DFT results

| Crystal | Space group | System | Functional | Calculated band gap [eV] |
|---|---|---|---|---|
| CdMnOS | Pmmn | +−+− spin arrangement | HSE06 hybrid DFT | 0.00 |
| O | C2/m | at 4.5 GPa | DFT-LDA | 0.79 |
| Al3Cu2Sc | P6/mmm | - | rMS-RPBEl | 0.00 |
| Hg4Mg2SSe5 | P1 | - | vdW-DF | 0.31 |